{"formula": "AlGaS2Se(010)", "sg": "Cm", "case": "thickness t = 11.2 Å", "xc": "HSE06", "E_surf [J m⁻²]": 0.34}
{"formula": "IrSi(100)", "sg": "P21/c", "case": "thickness t = 16.8 Å", "xc": "r2SCAN", "density of states within about 0.2 eV of the Fermi energy [states/eV per atom]": 0.314}
{"formula": "ordered InP0.25As0.75", "sg": "R-3m", "xc": "MACE-MPA-0 (machine-learned potential)", "second-order elastic constant C44 [GPa]": 35.51, "polycrystalline Poisson's ratio ν (Hill average)": 0.314, "polycrystalline longitudinal elastic wave velocity vl [km s⁻¹]": 3.989, "polycrystalline transverse sound velocity [km s⁻¹]": 2.078, "θD from elastic constants [K]": 244.0}
{"formula": "GaAgSc", "sg": "P-6m2", "case": "point defect Pd_Ag, Pd doping level: 16.7%", "xc": "PBEsol", "density of states within about 0.4 eV of the Fermi energy [states/eV per atom]": 0.629}